Simulation summary

We ran PBEsol ΔSCF on r2SCAN+rVV10 geometries on an N atom (in H3N2; bonded to H and N, and to Ge of the surface) of the adsorbed product of the step N2H4 → NHNH2* + H* (N2H4 dissociates at a bond to H) on bare Ge(100), with buckled dimers (p(2×2)) (coverage 0.78 per nm²) (remark: the product may have lower forms) and found that its N 1s binding energy (referenced to the vacuum level of the adsorbate-free surface, calibrated to one measured line) is 404.09 eV.
We ran HSE06 on the La_Zr–N_O complex in zircon (ZrSiO₄) (charge 0, spin 1, about Cs symmetry, nucleus: O with 1 Si at 1.58 Å, 1 Zr at 2.15 Å and 1 La at 2.47 Å, 2.67 Å from the atom with the most spin) (remark: the ground state is unsure) and found that its ¹⁷O HFC principal value Aii (lowest in magnitude) is -0.32 MHz, its intermediate-magnitude principal value of the ¹⁷O hyperfine tensor is 2.36 MHz, its ¹⁷O A-tensor eigenvalue of largest magnitude is -4.33 MHz and its core spin-polarisation contribution to A_iso(¹⁷O) is 2.26 MHz.